Calculated properties

Co3PdNi2 (#123) / r2SCAN / net magnetic moment: 1.26 μB per atom
TaMoS2Te2 (Pm), neutral H interstitial, 24-atom cell, from the pure elements / HSE06 (remark: doubtful: it includes the strain energy of another functional's geometry) / formation energy: -0.32 eV
La4Pd4ZnSn3 (#6) / r2SCAN / bulk modulus: 77 GPa
Y4Sc3GaC4O4 (#6) / r2SCAN (remark: doubtful) / hole mass (harmonic mean over directions): 1.102 m_e
ScCoC2, slab model of the (100) surface, t ≈ 12 Å, outermost Co atoms replaced with Fe / r2SCAN (remark: doubtful) / net magnetic moment: 0.09 μB per atom
RbInP (#12) / PBEsol / lowest optical phonon at the zone centre (negative if imaginary): 60.34 cm⁻¹
BaCaPt(100) surface (#129), 11.8 Å thick / HSE06 / density of states within about 0.2 eV of the Fermi level: 0.469 states/eV per atom
Ti2AgAl3 (Cmmm), (010) surface, 12.4 Å film / r2SCAN / surface energy: 1.98 J/m²
Co3Pt3Cu (#160) / EAM (force field) / elastic constant C44: 55.84 GPa / Poisson's ratio (Hill average): 0.359
La2SbSe(11-20) surface (#166), 8.9 Å thick / r2SCAN / density of states within about 0.2 eV of the Fermi level: 0.521 states/eV per atom
Hf2SiGe (#123) / AM05 / density of states within about 0.4 eV of the Fermi level: 0.285 states/eV per atom / shear modulus (Hill average): 42.86 GPa / Young's modulus (Hill average): 115.6 GPa / energy of mixing from HfSi and HfGe in the Fm-3m structure: 2.585 meV/atom / Poisson's ratio (Hill average): 0.349 / longitudinal speed of sound in a polycrystal: 4.288 km/s
HfZrTiS6 (Cm) / PET-OMat-S+D3(BJ) (machine-learned potential) / volume: 20.6 Å³ per atom
Ti2AlN (P63/mmc), Mo substituting for Al, 1 in 8 / HSE06 / substitution energy: 1.40 eV
delafossite LaCuO2 (#166), Cd incorporated on the La sublattice, 1/8 substitution / PBEsol+U / net spin moment of the cell: 1 μB / largest spin moment on one atom: 0.078 μB
CaMgSc4O8 (#160), neutral Sc vacancy (6-fold site), 28-atom host supercell / LDA / net spin moment of the cell: 3.001 μB / largest spin moment on one atom: 0.592 μB
Tl2Cu2HfS4(010) surface (#12), 3.7 Å thick / r2SCAN / electron affinity: 4.24 eV
Pt2Al3 (P-3m1), (11-20) surface, 4.2 Å film / HSE06 / theoretical band gap: 0.00 eV
CsAlSe2 (#40) / r2SCAN+D4 (remark: doubtful) / hole mass (harmonic mean over directions): 2.285 m_e
USi(010) surface (#62), 3.5 Å thick / PBEsol+SOC / net magnetic moment: 1.29 μB per atom
ZrTeS4 (#31), Br incorporated on the S sublattice (site 1 of 4), 1/16 substitution / TASK (remark: doubtful) / net spin moment of the cell: 0.042 μB / largest spin moment on one atom: 0.026 μB
alpha-FeSi2, Ca incorporated on the Fe sublattice, 1/8 substitution / LDA (remark: doubtful: it includes the strain energy of another functional's geometry) / substitution energy: 5.81 eV
MnIrCoAl (#216) / PBEsol / volume: 12.4 Å³ per atom
TaMo3CN (Imm2), (100) surface, 6.4 Å film / r2SCAN / density of states within about 0.2 eV of the Fermi level: 0.597 states/eV per atom
Mg3ScNi4 (#123) / MACE-MPA-0 (machine-learned potential) / shear modulus (Hill average): 39.10 GPa / Young's modulus (Hill average): 102.1 GPa / elastic constant C11: 118.1 GPa / elastic constant C12: 78.63 GPa / elastic constant C13: 69.49 GPa / elastic constant C33: 116.3 GPa